compound; space group; case; theory; remark; result
BaSrYFeO₆; F4̄3m; -; DFT (LDA); -; largest spin moment on one atom 2.168 μB
TiCo₂PdSi₄ (titanium cobalt palladium silicide); Pm; -; OFR2; -; density of states within about 0.2 eV of the Fermi level 0.462 states/eV per atom
LiAlSe2; Cm; -; WC; doubtful: it includes the strain energy of another functional's geometry; energy relative to the I-42d order 133.9 meV/atom
GaAl5P5As; P3m1; -3.6% biaxial strain in the (0001) plane, other dimensions held; PET-OMAD-S (machine-learned potential); -; "energy relative to the unstrained cell 35.41 meV/atom; mean in-plane stress, positive in tension -8.166 GPa"
ordered Hf₀.₅Ti₀.₅F₃; Fm3̄m; -; SevenNet-l3i5 (machine-learned potential); -; energy of formation -3.45 eV/atom
KAg₂PO₄; I4̄2m; -; LC-ωPBE; -; theoretical smallest direct gap 9.165 eV
Hf₂TiNi₄Ge₄ (hafnium titanium nickel germanide); Immm; -; DFT-PBEsol; -; lowest optical phonon at the zone centre (negative if imaginary) 82.68 cm⁻¹
LaFeAl₄ intermetallic; Pmma; -; DFT-HSE06; -; density of states within about 0.4 eV of the Fermi level 0.373 states/eV per atom